DFT (PBEsol) run on NbNiGe (I4/mmm, #139), (001) slab, 19.3 Å thick film finished: vacuum work function = 3.5 eV
GAM run on MgPdGa (Pnma), (010) surface, 4.2 Å film finished: vacuum work function = 3.9 eV
HSE03 run on La2AsTe (P4/mmm, #123), (110) slab, 6.3 Å thick film finished: vacuum work function = 3.0 eV
DFT (PBEsol) run on LaSc2Rh9 (C2/m, #12), (100) slab, 8.4 Å thick film finished: vacuum work function = 4.5 eV
r2SCAN+rVV10 run on PdNi4S8 (F-43m, #216), (001) slab, 14.2 Å thick film finished: vacuum work function = 5.5 eV
MS-PBEl run on Ti2VGe6 (C222, #21), (001) slab, 20.0 Å thick film finished: vacuum work function = 3.8 eV
r2SCAN meta-GGA run on FeNi2 (Cmcm), (001) surface, 5.2 Å film finished: vacuum work function = 4.7 eV
r2SCAN meta-GGA run on GaAl5 (P-3m1, #164), (10-10) slab, 7.4 Å thick film finished: vacuum work function = 4.3 eV
BEEF-vdW run on Au2Zn2In (I4/mmm, #139), (100) slab, 9.2 Å thick film finished: vacuum work function = 4.4 eV
BEEF-vdW run on Ti3SiC, (001) film, about 12 Å thick (on the ordered crystal's own axes) finished: vacuum work function = 4.2 eV
r2SCAN meta-GGA run on CoSn4 (P4/nbm, #125), (101) slab, 8.3 Å thick film finished: vacuum work function = 4.4 eV
DFT-LDA run on niobium(IV) telluride, isolated sheet finished: vacuum work function = 5.3 eV
r2SCAN meta-GGA run on Sc3Zr (P-6m2), (11-20) surface, 6.5 Å film finished: vacuum work function = 3.1 eV
DFT (PBEsol) run on Ti3Ni2 (P4/mmm, #123), (110) slab, 8.4 Å thick film finished: vacuum work function = 3.9 eV
HSE06 hybrid DFT run on Rh5Cu (P4/mmm), (110) surface, 5.7 Å film finished: vacuum work function = 4.9 eV
DFT (PBEsol) run on In2CrTeO8 (Cmmm, #65), (010) slab, 10.3 Å thick film finished: vacuum work function = 6.1 eV
DFT (PBEsol) run on CaAu2Al (Pnma, #62), (100) slab, 11.2 Å thick film finished: vacuum work function = 4.4 eV
r2SCAN meta-GGA run on MgCo4Sn6 (I-42m, #121), (001) slab, 4.7 Å thick film finished: vacuum work function = 4.7 eV
DFT (PBEsol) run on Ba4Ag2N, (010) surface slab, roughly 12 angstroms thick, using the ordered phase's crystallographic axes, outermost barium atoms replaced by strontium finished: vacuum work function = 2.4 eV
HISS+SOC run on HfPtNiIn (F-43m), (110) surface, 6.8 Å film finished: vacuum work function = 4.2 eV
HSE06 hybrid DFT run on Nb3Rh (Fm-3m, #225), (110) slab, 9.0 Å thick film finished: vacuum work function = 4.5 eV
HSE06 hybrid DFT run on AuPd2InSn2 (P-3m1, #164), (10-10) slab, 15.9 Å thick film (remark: doubtful: the cells may differ in a second way, such as a distortion that only some of them made, so their differences needn't come from the stated change) finished: vacuum work function = 4.6 eV
HSE06 hybrid DFT run on Y4PdCu2Zn (R-3m, #166), (11-20) slab, 9.8 Å thick film finished: vacuum work function = 3.3 eV
r2SCAN meta-GGA run on TiNi2Si3 (I4/mmm, #139), (101) slab, 7.3 Å thick film finished: vacuum work function = 4.6 eV